Simulation summary

CoMn$_{2}$(PO$_{4}$)$_{3}$ (space group P$\bar{1}$, No. 2) | r2SCAN+U | net magnetic moment μ: 0.2 μB/atom
lithium iridium oxide Li$_{8}$IrO$_{6}$ (space group R$\bar{3}$, No. 148) | r²SCAN | net magnetic moment μ: 0.0 μB/atom